Relaxed structures from a DFT study of interstitial O near the interface of Al2O3 on GaN(0001)

They can include metastable forms and reference structures, such as a clean host or a free molecule. Learned potentials proposed many of the starting structures, and made any amorphous part.

A periodic cell (Al52Ga75H4N75O80, charge +1, net moment 1 μB), relaxed in r2SCAN:
286
Lattice="11.4785 0 0 -0.4415 11.47 0 -0.3313 -0.3754 23.6772" pbc="T T T"
N 7.861 5.5 0.045
N 0.796 10.097 0.033
N 8.742 2.462 0.111
N 2.531 4.008 0.095
N 10.957 4.792 0.098
N 6.966 8.557 0.147
N 6.544 0.181 0.227
N 0.341 1.693 0.183
N 4.752 6.271 0.155
N 1.691 7.071 0.243
N 3.912 9.377 0.186
N 10.048 7.839 0.284
N 9.153 10.888 0.287
Ga 5.163 1.49 0.67
Ga 2.163 2.196 0.698
Ga 10.481 3.021 0.747
Ga 7.357 3.741 0.67
Ga 4.317 4.48 0.745
Ga 2.548 10.634 0.736
Ga 8.304 0.739 0.844
Ga 1.222 5.252 0.782
Ga 9.586 6.008 0.783
Ga 6.555 6.757 0.762
Ga 3.489 7.582 0.801
Ga 0.346 8.365 0.817
Ga 5.677 9.837 0.814
Ga 10.967 11.345 0.783
Ga 8.688 9.083 0.878
N 5.196 1.455 2.664
N 2.123 2.213 2.669
N 10.513 2.986 2.707
N 7.406 3.742 2.674
N 4.319 4.505 2.71
N 1.237 5.278 2.73
N 9.624 6.028 2.74
N 6.54 6.801 2.725
N 3.45 7.577 2.744
N 2.551 10.637 2.704
N 10.964 11.39 2.731
N 8.297 0.706 2.774
N 0.365 8.346 2.757
N 8.733 9.103 2.804
N 5.662 9.871 2.755
Ga 3.444 0.95 3.336
Ga 0.365 1.713 3.347
Ga 5.652 3.228 3.327
Ga 2.559 3.99 3.344
Ga 7.854 5.513 3.346
Ga 4.775 6.286 3.348
Ga 6.52 0.199 3.363
Ga 8.741 2.498 3.359
Ga 10.954 4.762 3.369
Ga 1.685 7.058 3.376
Ga 10.072 7.815 3.373
Ga 6.967 8.582 3.396
Ga 3.883 9.372 3.356
Ga 0.807 10.128 3.389
Ga 9.191 10.898 3.385
N 6.531 0.202 5.315
N 3.44 0.962 5.297
N 0.364 1.718 5.307
N 8.755 2.49 5.318
N 5.656 3.244 5.29
N 2.555 4.003 5.303
N 10.956 4.768 5.323
N 7.864 5.537 5.3
N 4.776 6.309 5.302
N 1.68 7.063 5.325
N 10.078 7.828 5.325
N 6.98 8.61 5.34
N 3.884 9.381 5.309
N 0.801 10.132 5.336
N 9.2 10.905 5.335
Ga 5.199 1.47 5.949
Ga 7.421 3.76 5.94
Ga 4.324 4.521 5.92
Ga 9.627 6.045 5.949
Ga 6.546 6.817 5.941
Ga 3.449 7.594 5.931
Ga -0.074 -0.054 5.98
Ga 8.301 0.704 5.957
Ga 2.119 2.228 5.969
Ga 10.523 2.986 5.969
Ga 1.239 5.279 5.968
Ga 0.36 8.346 5.969
Ga 8.761 9.116 5.958
Ga 5.647 9.892 5.958
Ga 2.565 10.656 5.964
N -0.055 -0.053 7.933
N 8.31 0.694 7.911
N 5.195 1.477 7.896
N 2.12 2.236 7.93
N 10.537 2.98 7.928
N 7.435 3.766 7.886
N 4.326 4.537 7.863
N 1.236 5.28 7.929
N 9.63 6.046 7.895
N 6.567 6.839 7.885
N 3.454 7.607 7.872
N 0.373 8.346 7.918
N 8.79 9.121 7.905
N 5.652 9.904 7.907
N 2.568 10.666 7.91
Ga 8.758 2.48 8.532
Ga 5.657 3.264 8.498
Ga 7.872 5.549 8.545
Ga 4.788 6.329 8.473
Ga 1.71 7.072 8.534
Ga 7.01 8.642 8.508
Ga 3.882 9.386 8.547
Ga 6.53 0.226 8.561
Ga 3.442 0.969 8.596
Ga 0.376 1.71 8.626
Ga 2.584 4.014 8.557
Ga 10.931 4.776 8.566
Ga 10.091 7.813 8.559
Ga 0.822 10.127 8.577
Ga 9.219 10.906 8.568
N 5.657 3.296 10.415
N 4.802 6.358 10.385
N 7.039 8.694 10.44
N 6.506 0.27 10.512
N 8.758 2.486 10.466
N 2.606 4.037 10.523
N 10.897 4.779 10.531
N 7.851 5.561 10.507
N 1.74 7.053 10.48
N 10.11 7.784 10.506
N 3.871 9.401 10.491
N 0.842 10.099 10.521
N 9.249 10.919 10.518
N 3.412 0.987 10.552
N 0.379 1.703 10.619
Ga 1.229 5.287 11.04
Ga 6.531 6.89 11.025
Ga 10.49 2.976 11.138
Ga 7.412 3.754 11.05
Ga 4.395 4.6 11.065
Ga 3.497 7.601 11.104
Ga 0.416 8.303 11.133
Ga 8.832 9.137 11.09
Ga 5.662 9.93 11.056
Ga -0.027 -0.122 11.248
Ga 8.305 0.704 11.16
Ga 5.169 1.568 11.177
Ga 2.564 10.668 11.218
Ga 2.143 2.289 11.256
Ga 9.573 6.054 11.253
H 8.363 0.684 12.694
O 6.594 7.363 12.792
O 4.838 2.02 12.923
O 7.339 3.425 12.883
O 4.766 4.815 12.889
O 0.945 5.214 12.86
O 3.853 7.434 12.901
O 9.183 8.945 12.933
O 5.385 9.904 12.874
O 0.506 8.106 12.962
O -0.169 10.893 13.05
O 1.817 2.641 13.091
O 10.367 3.057 13.063
O 2.623 10.931 13.104
O 9.078 6.172 13.153
Al 8.131 7.694 13.588
Al 5.614 3.383 13.715
Al 0.423 3.75 13.831
Al 5.278 8.265 13.796
Al 8.726 2.843 13.856
Al 4.223 10.773 13.911
Al 3.911 5.988 13.992
Al 0.656 6.6 13.983
Al 10.785 9.387 13.951
Al 1.638 -0.094 14.314
Al 2.748 2.617 14.627
O 8.602 1.291 14.742
O 2.282 6.271 14.811
O 7.024 8.543 14.845
O -0.407 5.209 14.86
Al 9.229 5.588 14.908
O 10.883 7.797 14.928
O 5.456 0.433 14.981
O 4.022 3.853 14.995
O 5.083 6.795 15.033
O 4.254 9.334 14.962
O 0.333 0.94 15.099
O 6.534 2.963 15.239
O 8.922 3.891 15.226
O 9.489 10.202 15.187
O 2.946 0.957 15.256
O 9.537 7.427 15.315
O 0.827 9.908 15.266
Al 10.105 0.475 15.368
O 1.253 3.291 15.445
Al 6.96 1.131 15.556
O 7.509 5.862 15.65
Al 8.009 9.58 15.95
Al 6.483 7.261 16.123
Al 7.41 4.143 16.341
Al 4.441 0.859 16.471
O 7.243 11.035 16.514
Al 0.554 1.962 16.642
Al -0.239 4.949 16.647
Al 2.282 6.467 16.575
Al 4.336 4.051 16.744
Al 3.993 9.112 16.653
O 10.293 1.292 16.902
O 2.458 8.212 16.851
Al 0.931 9.237 16.88
O 9.661 5.718 17.094
O 0.687 6.276 17.146
O 7.95 8.213 17.113
O 6.118 1.383 17.177
O 3.823 2.431 17.249
Al 9.584 7.504 17.269
O 5.275 8.011 17.325
O 5.914 4.553 17.409
O 3.908 10.744 17.407
O 3.238 5.274 17.46
O 10.748 8.863 17.464
O -0.188 3.449 17.56
O 8.431 3.707 17.823
Al 7.138 0.318 18.038
Al 9.558 2.392 18.041
O 1.488 1.408 18.108
O 1.533 9.898 18.493
O 8.457 1.133 18.772
Al 9.037 5.214 18.764
Al 3.287 2.341 18.936
O 9.695 7.193 19.092
Al 5.053 7.669 19.054
Al 1.517 0.011 19.228
Al 5.871 4.638 19.242
Al 10.289 9.324 19.154
O 5.879 10.752 19.203
O 2.1 3.678 19.324
Al 4.061 10.657 19.317
O -0.64 11.028 19.343
Al 0.284 3.405 19.425
Al 2.907 5.321 19.391
O 3.729 8.816 19.391
O 8.675 10.093 19.362
O 4.637 6.013 19.481
O 1.687 6.652 19.531
O 3.387 0.628 19.577
O 10.519 2.151 19.56
O 10.678 4.894 19.571
Al 1.932 8.459 19.648
Al 9.822 0.467 19.701
O 4.782 3.27 19.675
O 7.519 5.177 19.741
Al -0.172 6.64 19.828
O 6.487 8.075 19.926
Al 7.093 9.672 19.855
O 0.119 8.505 20.093
O 1.579 -0.255 21.148
O 0.542 3.561 21.338
O 3.031 5.112 21.316
O 3.975 10.633 21.303
O 9.288 0.609 21.431
O 6.714 2.075 21.356
O 5.795 4.76 21.541
O 2.045 8.68 21.473
O 3.407 2.282 21.572
Al 5.225 2.932 21.557
O 8.947 3.848 21.594
O 10.814 6.328 21.581
O 7.219 9.75 21.628
Al 3.171 0.463 21.674
Al 7.593 5.121 21.671
O 8.02 6.912 21.732
O 4.822 7.652 21.746
O 10.019 9.266 21.739
Al 0.477 9.603 21.76
Al 8.335 2.124 21.894
Al 2.233 3.625 21.888
Al 10.609 4.515 21.865
Al 6.626 8.059 21.878
Al 4.467 5.899 21.956
Al 3.669 9.021 22.004
Al 9.634 7.523 22.128
Al 8.743 10.462 22.146
H -0.004 1.3 22.838
H 6.248 -0.217 22.882
H 1.35 6.722 22.899
N 3.099 0.515 23.655
N 5.262 2.87 23.659

A periodic cell (Al52Ga75H4N75O80, charge -1, net moment 1 μB), relaxed in r2SCAN:
286
Lattice="11.4785 0 0 -0.4415 11.47 0 -0.3313 -0.3754 23.6772" pbc="T T T"
N 7.861 5.502 0.04
N 0.79 10.095 0.033
N 8.736 2.46 0.108
N 2.523 4.003 0.095
N 10.952 4.792 0.109
N 6.965 8.56 0.147
N 6.537 0.181 0.228
N 0.334 1.692 0.186
N 4.751 6.268 0.153
N 1.685 7.067 0.242
N 3.906 9.374 0.174
N 10.047 7.837 0.28
N 9.149 10.892 0.281
Ga 5.155 1.489 0.672
Ga 2.156 2.193 0.706
Ga 7.353 3.742 0.669
Ga 4.312 4.477 0.745
Ga 2.544 10.629 0.735
Ga 8.298 0.738 0.846
Ga 10.473 3.017 0.755
Ga 1.219 5.249 0.79
Ga 9.579 6.01 0.79
Ga 6.554 6.756 0.761
Ga 3.486 7.58 0.797
Ga 0.343 8.364 0.821
Ga 5.668 9.834 0.814
Ga 10.963 11.342 0.788
Ga 8.686 9.085 0.876
N 5.185 1.452 2.665
N 2.111 2.209 2.676
N 10.503 2.981 2.712
N 7.397 3.737 2.672
N 4.308 4.5 2.71
N 1.228 5.274 2.735
N 9.614 6.024 2.744
N 6.531 6.797 2.723
N 3.439 7.574 2.74
N 2.541 10.633 2.704
N 10.954 11.387 2.734
N 8.288 0.702 2.774
N 0.355 8.342 2.759
N 8.725 9.101 2.802
N 5.65 9.867 2.754
Ga 3.432 0.946 3.343
Ga 5.641 3.226 3.33
Ga 7.841 5.509 3.349
Ga 4.763 6.283 3.347
Ga 6.508 0.196 3.365
Ga 0.353 1.709 3.357
Ga 8.73 2.495 3.367
Ga 2.549 3.986 3.353
Ga 10.943 4.757 3.377
Ga 1.675 7.055 3.38
Ga 10.06 7.812 3.38
Ga 6.955 8.579 3.394
Ga 3.87 9.368 3.36
Ga 0.796 10.125 3.395
Ga 9.18 10.896 3.39
N 6.521 0.195 5.316
N 3.425 0.952 5.304
N 0.351 1.708 5.317
N 8.747 2.481 5.326
N 5.645 3.236 5.292
N 2.542 3.994 5.312
N 10.946 4.756 5.329
N 7.85 5.527 5.3
N 4.76 6.301 5.3
N 1.666 7.055 5.328
N 10.063 7.819 5.33
N 6.964 8.601 5.337
N 3.867 9.373 5.311
N 0.786 10.123 5.34
N 9.188 10.897 5.338
Ga 7.411 3.749 5.946
Ga 4.314 4.512 5.924
Ga 6.532 6.805 5.939
Ga 3.436 7.582 5.937
Ga 11.392 -0.066 5.991
Ga 8.292 0.694 5.965
Ga 5.188 1.46 5.952
Ga 2.105 2.217 5.982
Ga 10.515 2.976 5.988
Ga 1.227 5.271 5.977
Ga 9.615 6.03 5.951
Ga 0.347 8.336 5.975
Ga 8.745 9.108 5.959
Ga 5.633 9.883 5.956
Ga 2.549 10.645 5.974
N -0.072 -0.069 7.946
N 8.298 0.684 7.92
N 5.179 1.466 7.898
N 2.097 2.223 7.946
N 7.422 3.751 7.892
N 4.311 4.526 7.867
N 1.22 5.275 7.939
N 9.614 6.024 7.894
N 6.545 6.824 7.879
N 3.434 7.595 7.878
N 0.349 8.336 7.924
N 8.76 9.116 7.903
N 5.629 9.897 7.902
N 2.541 10.654 7.923
N 10.53 2.968 7.952
Ga 8.745 2.469 8.546
Ga 5.641 3.254 8.5
Ga 7.851 5.541 8.546
Ga 4.768 6.319 8.479
Ga 1.687 7.069 8.546
Ga 10.054 7.8 8.543
Ga 6.977 8.628 8.5
Ga 3.861 9.376 8.545
Ga 6.514 0.215 8.561
Ga 3.425 0.96 8.597
Ga 2.566 4.007 8.562
Ga 10.919 4.771 8.591
Ga 0.795 10.112 8.6
Ga 9.203 10.895 8.584
Ga 0.358 1.685 8.658
N 5.647 3.281 10.417
N 4.778 6.344 10.395
N 6.984 8.672 10.427
N 6.493 0.256 10.511
N 8.755 2.47 10.484
N 2.591 4.025 10.523
N 7.826 5.549 10.499
N 1.71 7.059 10.497
N 10.041 7.768 10.47
N 3.848 9.387 10.489
N 9.235 10.898 10.537
N 3.401 0.973 10.554
N 10.898 4.775 10.565
N 0.813 10.061 10.558
N 0.36 1.649 10.671
Ga 7.407 3.744 11.048
Ga 6.51 6.871 11.048
Ga 4.385 4.582 11.066
Ga 1.232 5.29 11.076
Ga 3.479 7.589 11.109
Ga 0.328 8.256 11.127
Ga 8.765 9.111 11.065
Ga 5.636 9.919 11.055
Ga 8.292 0.683 11.174
Ga 5.163 1.553 11.175
Ga 10.492 2.962 11.155
Ga 2.549 10.65 11.207
Ga 2.131 2.274 11.253
Ga 9.545 6.048 11.28
Ga -0.491 11.266 11.348
H 8.327 0.632 12.707
O 6.548 7.354 12.813
O 4.859 2.011 12.925
O 7.355 3.417 12.88
O 4.789 4.802 12.888
O 1.115 5.267 12.908
O 3.806 7.427 12.919
O 0.095 7.864 12.917
O 9.012 8.959 12.895
O 5.339 9.909 12.868
O 1.828 2.661 13.081
O 10.405 3.113 13.077
O 8.986 6.11 13.111
O 2.608 10.937 13.088
O -0.163 10.656 13.168
Al 5.644 3.374 13.711
Al 8.091 7.656 13.652
Al 0.467 3.834 13.812
Al 5.252 8.282 13.812
Al 8.761 2.925 13.876
Al 4.203 10.791 13.921
Al 3.95 5.968 14.001
Al 10.536 9.071 14.002
Al 0.809 6.699 14.09
Al 1.651 -0.116 14.302
Al 2.765 2.647 14.604
O 8.643 1.344 14.73
O -0.336 5.354 14.837
O 6.924 8.597 14.849
Al 9.279 5.74 14.92
O 2.388 6.211 14.886
O 5.49 0.428 14.98
O 4.068 3.839 15.008
O 5.078 6.809 15.05
O 4.217 9.343 14.964
O 0.358 0.92 15.073
O 9.445 7.597 15.073
O 2.999 1.014 15.217
O 6.592 2.986 15.234
O 8.979 4.001 15.21
O 0.391 8.24 15.232
O 9.491 10.202 15.194
Al 10.126 0.475 15.343
O 1.249 3.315 15.426
Al 6.989 1.156 15.546
O 1.423 10.189 15.611
O 7.478 5.898 15.672
Al 7.975 9.598 15.908
Al 6.466 7.302 16.132
Al 7.452 4.197 16.323
Al 4.453 0.857 16.459
O 7.272 11.078 16.498
Al 0.574 1.956 16.62
Al -0.21 4.961 16.608
Al 2.352 6.405 16.637
Al 3.964 9.125 16.657
Al 4.386 4.011 16.761
Al 0.952 9.041 16.834
O 10.312 1.308 16.876
O 9.701 5.811 16.955
O 2.553 8.109 17.003
Al 9.581 7.594 17.052
O 7.932 8.27 17.101
O 6.133 1.404 17.164
O 0.758 6.203 17.224
O 3.84 2.41 17.265
O 5.281 8.046 17.343
O 5.949 4.528 17.425
O 10.732 8.901 17.449
O 3.935 10.753 17.426
O -0.177 3.455 17.533
O 3.29 5.203 17.513
O 8.498 3.784 17.791
Al 7.153 0.343 18.028
Al 9.592 2.434 18.016
O 1.509 1.392 18.082
O 1.54 9.834 18.511
O 8.476 1.171 18.748
Al 9.058 5.333 18.704
Al 3.27 2.325 18.932
O 9.686 7.176 19.003
Al 5.057 7.681 19.06
Al 10.282 9.317 19.122
Al 1.528 -0.033 19.181
Al 5.887 4.644 19.248
O 5.897 10.783 19.209
O 2.095 3.661 19.346
Al 4.073 10.661 19.324
O -0.636 11.025 19.327
Al 0.28 3.435 19.412
Al 2.928 5.299 19.412
O 8.678 10.111 19.369
O 10.543 2.16 19.542
O 10.681 4.913 19.511
O 4.653 6.024 19.502
O 3.755 8.827 19.465
O 3.383 0.618 19.583
O 1.707 6.634 19.574
Al 1.94 8.444 19.647
Al 9.836 0.483 19.68
O 4.775 3.281 19.683
O 7.541 5.197 19.726
Al -0.177 6.638 19.784
O 6.492 8.089 19.933
Al 7.098 9.685 19.851
O 0.094 8.481 20.084
O 1.571 -0.263 21.143
O 0.531 3.588 21.337
O 3.052 5.092 21.327
O 3.981 10.649 21.323
O 9.295 0.621 21.416
O 6.713 2.076 21.35
O 5.813 4.759 21.534
O 2.031 8.677 21.476
O 3.4 2.275 21.576
Al 5.221 2.932 21.554
O 8.951 3.847 21.593
O 10.79 6.317 21.555
O 7.221 9.762 21.628
Al 3.157 0.458 21.672
Al 7.607 5.131 21.651
O 8.021 6.923 21.73
O 10.019 9.27 21.745
O 4.831 7.651 21.759
Al 0.47 9.602 21.753
Al 8.334 2.127 21.892
Al 2.227 3.619 21.887
Al 10.602 4.52 21.886
Al 6.628 8.07 21.88
Al 4.482 5.898 21.955
Al 3.665 9.021 21.984
Al 9.638 7.526 22.124
Al 8.747 10.473 22.138
H -0.01 1.298 22.842
H 6.237 -0.219 22.884
H 1.343 6.719 22.898
N 3.089 0.514 23.658
N 5.257 2.869 23.655

A periodic cell (Al52Ga75H4N75O80), relaxed in r2SCAN:
286
Lattice="11.4785 0 0 -0.4415 11.47 0 -0.3313 -0.3754 23.6772" pbc="T T T"
N 7.861 5.503 0.043
N 0.788 10.095 0.044
N 8.737 2.463 0.115
N 2.522 4.009 0.094
N 10.952 4.79 0.131
N 6.537 0.181 0.238
N 0.334 1.693 0.196
N 4.748 6.269 0.168
N 6.964 8.561 0.156
N 3.908 9.375 0.197
N 1.684 7.068 0.255
N 10.046 7.838 0.292
N 9.151 10.895 0.287
Ga 5.158 1.491 0.681
Ga 2.155 2.197 0.712
Ga 7.353 3.744 0.678
Ga 2.543 10.633 0.749
Ga 10.472 3.013 0.773
Ga 4.311 4.475 0.755
Ga 1.222 5.25 0.808
Ga 9.575 6.01 0.806
Ga 6.554 6.757 0.773
Ga 3.483 7.58 0.816
Ga 0.342 8.363 0.835
Ga 5.672 9.835 0.832
Ga 10.961 11.343 0.802
Ga 8.298 0.739 0.856
Ga 8.685 9.088 0.888
N 5.184 1.447 2.671
N 2.109 2.206 2.681
N 10.5 2.976 2.725
N 7.395 3.733 2.679
N 4.305 4.495 2.717
N 1.226 5.268 2.748
N 6.529 6.792 2.733
N 2.538 10.627 2.714
N 10.951 11.38 2.744
N 8.286 0.697 2.782
N 9.611 6.02 2.756
N 3.436 7.568 2.755
N 0.353 8.336 2.771
N 8.723 9.096 2.811
N 5.648 9.861 2.768
Ga 3.43 0.94 3.348
Ga 5.639 3.22 3.336
Ga 6.506 0.191 3.373
Ga 0.351 1.702 3.364
Ga 8.725 2.489 3.375
Ga 2.547 3.98 3.363
Ga 10.94 4.752 3.388
Ga 7.838 5.503 3.36
Ga 4.761 6.278 3.358
Ga 1.672 7.049 3.394
Ga 10.058 7.807 3.392
Ga 6.955 8.573 3.407
Ga 3.868 9.362 3.372
Ga 0.794 10.117 3.405
Ga 9.177 10.889 3.401
N 6.516 0.184 5.322
N 3.422 0.938 5.309
N 0.345 1.694 5.323
N 8.739 2.47 5.333
N 5.642 3.225 5.298
N 2.538 3.982 5.322
N 10.941 4.747 5.341
N 7.846 5.516 5.311
N 4.756 6.29 5.311
N 1.661 7.042 5.342
N 10.06 7.808 5.342
N 6.962 8.59 5.349
N 3.864 9.359 5.324
N 0.782 10.108 5.35
N 9.182 10.884 5.349
Ga 4.312 4.5 5.927
Ga 6.528 6.795 5.947
Ga 3.43 7.569 5.947
Ga 11.389 -0.083 5.996
Ga 8.286 0.682 5.969
Ga 5.185 1.448 5.952
Ga 2.102 2.201 5.979
Ga 10.508 2.963 5.986
Ga 7.405 3.738 5.953
Ga 1.223 5.259 5.986
Ga 9.609 6.021 5.961
Ga 0.343 8.322 5.986
Ga 8.742 9.094 5.971
Ga 5.63 9.872 5.962
Ga 2.543 10.63 5.978
N 8.288 0.667 7.924
N 5.174 1.45 7.899
N 2.093 2.198 7.942
N 7.414 3.737 7.902
N 4.309 4.509 7.871
N 9.606 6.014 7.909
N 6.538 6.811 7.889
N 3.424 7.575 7.894
N 0.345 8.312 7.94
N 8.758 9.094 7.92
N 5.625 9.883 7.911
N 2.532 10.63 7.929
N -0.077 -0.095 7.953
N 10.519 2.949 7.95
N 1.215 5.254 7.956
Ga 8.735 2.45 8.544
Ga 5.634 3.234 8.503
Ga 2.568 3.976 8.547
Ga 4.764 6.301 8.481
Ga 6.971 8.613 8.506
Ga 3.858 9.359 8.544
Ga 6.505 0.203 8.567
Ga 3.423 0.934 8.588
Ga 0.348 1.665 8.639
Ga 10.904 4.749 8.582
Ga 7.841 5.527 8.552
Ga 1.678 7.049 8.565
Ga 10.056 7.784 8.565
Ga 0.789 10.084 8.61
Ga 9.193 10.88 8.581
N 5.635 3.257 10.427
N 4.773 6.323 10.399
N 6.977 8.658 10.437
N 6.478 0.249 10.522
N 3.401 0.934 10.544
N 8.738 2.449 10.483
N 2.597 3.972 10.512
N 7.814 5.534 10.512
N 1.7 7.018 10.54
N 10.051 7.75 10.509
N 3.846 9.367 10.49
N 9.22 10.883 10.535
N 0.345 1.627 10.645
N 10.875 4.746 10.561
N 0.804 10.018 10.578
Ga 7.394 3.724 11.043
Ga 1.223 5.215 11.015
Ga 10.472 2.929 11.14
Ga 4.378 4.562 11.06
Ga 6.501 6.859 11.059
Ga 3.482 7.574 11.101
Ga 8.758 9.099 11.062
Ga 5.629 9.912 11.058
Ga 8.278 0.667 11.182
Ga 5.14 1.539 11.19
Ga 2.123 2.217 11.216
Ga 0.329 8.219 11.198
Ga 2.544 10.619 11.201
Ga 9.53 6.026 11.277
Ga -0.506 11.254 11.313
H 8.317 0.615 12.716
O 6.554 7.363 12.825
O 4.774 2.036 12.948
O 7.329 3.396 12.875
O 4.794 4.814 12.884
O 1.133 5.021 12.854
O 3.838 7.46 12.909
O 9.023 8.958 12.897
O 5.338 9.942 12.875
O 0.128 7.768 13.039
O 1.818 2.433 13.073
O 10.384 3.026 13.075
O 9 6.122 13.127
O -0.182 10.669 13.136
O 2.594 10.923 13.084
Al 5.631 3.38 13.724
Al 8.101 7.657 13.655
Al 0.484 3.605 13.801
Al 5.268 8.322 13.81
Al 8.731 2.92 13.881
Al 0.827 6.401 13.924
Al 4.192 10.826 13.928
Al 3.991 6.01 13.967
Al 10.5 9.142 14.004
Al 1.62 -0.045 14.22
Al 2.858 2.561 14.54
O 8.621 1.353 14.751
O -0.315 5.278 14.824
O 2.384 6.225 14.804
O 6.95 8.609 14.85
Al 9.314 5.748 14.917
O 5.488 0.462 14.989
O 4.1 3.798 14.992
O 4.23 9.378 14.973
O 0.335 0.938 15.055
O 5.073 6.837 15.068
O 9.598 7.628 15.084
O 2.997 0.928 15.228
O 6.605 2.999 15.235
O 8.972 4.018 15.194
O 0.53 8.908 15.184
O 9.453 10.248 15.191
Al 10.108 0.514 15.356
O 1.347 3.246 15.38
Al 6.983 1.178 15.571
O 7.509 5.937 15.645
O 1.26 10.167 15.564
Al 7.962 9.635 15.925
Al 6.489 7.318 16.134
Al 7.456 4.225 16.304
Al 4.457 0.865 16.484
O 7.244 11.094 16.528
Al 0.607 1.984 16.615
Al -0.194 5.038 16.626
Al 2.372 6.477 16.559
Al 4.363 4.025 16.746
Al 4.03 9.152 16.668
O 10.325 1.368 16.87
O 2.575 8.183 16.941
O 9.704 5.838 16.957
O 0.727 6.412 17.037
Al 9.625 7.628 17.038
Al 0.992 9.101 17.004
O 7.968 8.281 17.082
O 6.123 1.428 17.187
O 3.824 2.421 17.264
O 5.937 4.555 17.399
O 5.317 8.067 17.352
O 3.933 10.765 17.441
O -0.091 3.516 17.503
O 3.242 5.238 17.457
O 10.759 8.937 17.484
O 8.503 3.814 17.777
Al 9.578 2.456 18.018
Al 7.141 0.368 18.057
O 1.504 1.381 18.081
O 1.572 9.859 18.567
Al 9.057 5.362 18.699
O 8.479 1.195 18.751
Al 3.298 2.341 18.951
O 9.696 7.226 19.012
Al 5.069 7.688 19.069
Al 1.519 -0.001 19.227
Al 5.892 4.654 19.231
Al 10.253 9.307 19.17
O 5.884 10.803 19.231
O 2.113 3.678 19.336
Al 4.064 10.667 19.349
Al 0.293 3.469 19.398
Al 2.927 5.321 19.393
O 8.662 10.135 19.368
O -0.639 11.024 19.353
O 10.556 2.191 19.517
O 10.702 4.958 19.451
O 4.649 6.026 19.458
O 1.686 6.645 19.52
O 3.755 8.822 19.458
O 3.383 0.633 19.597
Al 9.841 0.504 19.682
O 4.792 3.287 19.675
O 7.542 5.213 19.718
Al 1.953 8.442 19.704
Al -0.189 6.662 19.816
O 6.498 8.104 19.942
Al 7.088 9.707 19.872
O 0.11 8.495 20.112
O 1.575 -0.255 21.162
O 6.721 2.093 21.348
O 0.533 3.625 21.321
O 3.048 5.122 21.315
O 3.971 10.645 21.328
O 9.303 0.636 21.417
O 5.808 4.775 21.531
O 2.039 8.671 21.508
O 3.402 2.295 21.572
Al 5.229 2.945 21.563
O 8.959 3.859 21.59
O 10.776 6.313 21.561
O 7.217 9.775 21.644
Al 3.161 0.472 21.692
Al 7.605 5.138 21.658
O 8.018 6.929 21.733
O 10.008 9.273 21.737
O 4.83 7.653 21.759
Al 0.471 9.609 21.776
Al 8.337 2.138 21.902
Al 2.229 3.642 21.887
Al 10.604 4.52 21.926
Al 6.629 8.078 21.893
Al 4.478 5.904 21.979
Al 3.673 9.024 22.018
Al 9.629 7.53 22.142
Al 8.747 10.486 22.146
H 6.241 -0.223 22.894
H -0.015 1.296 22.851
H 1.347 6.718 22.911
N 3.091 0.518 23.665
N 5.258 2.872 23.657
